DFT results

orthorhombic Ni2Si (space group Pnma), Ta impurity, rich limits set by the pure elements or spontaneous vacancies, ignoring other compounds
functional: r2SCAN
remark: this method missed its lab check
activation energy for Ni-vacancy-mediated diffusion at equilibrium under Ni-rich conditions, referenced to the most stable site: 3.75 eV
Q (V_Ni mechanism, equilibrium, Si-rich, from the most stable site): 1.86 eV